{"compound": "MoNiPt", "space_group": "Imm2", "method": "r2SCAN meta-GGA", "reflectance (450 nm) [%]": 65, "reflectance (550 nm) [%]": 62, "reflectance (633 nm) [%]": 62, "reflectance (650 nm) [%]": 62}
{"compound": "Pd₄Cu₃Sb", "space_group": "Pmma", "method": "r2SCAN meta-GGA", "reflectance (450 nm) [%]": 53, "reflectance (550 nm) [%]": 56, "reflectance (633 nm) [%]": 61, "reflectance (650 nm) [%]": 62}
{"compound": "Y2Ir3ZnGa4", "space_group": "P-4m2", "method": "r2SCAN meta-GGA", "reflectance (450 nm) [%]": 54, "reflectance (550 nm) [%]": 50, "reflectance (633 nm) [%]": 60, "reflectance (650 nm) [%]": 61}
{"compound": "SrAg3Au2", "space_group": "P6/mmm", "method": "r2SCAN meta-GGA", "reflectance (450 nm) [%]": 64, "reflectance (550 nm) [%]": 76, "reflectance (633 nm) [%]": 72, "reflectance (650 nm) [%]": 71}